Computed values

When C on Si's site with added H near the interface of nitrided SiO2 on the polar faces of 4H-SiC (interface 1 of nitrided SiO$_{2}$ on Si-face 4H-SiC (0001), 0.7 Å into the 4H-SiC) is calculated with r2SCAN (remark: one site in one model; one charge is only metastable; the passivant doesn't stay bonded at the defect; its depth differs with its charge; the same calculation in HSE06 missed its lab check), the E(+2/+1) − E$_{V}$ in terms of the 4H-SiC valence band edge is -1.45 eV.